Simulation summary

[r2SCAN+rVV10] InF (space group Pbcm): formation energy from the elements = -1.86 eV atom⁻¹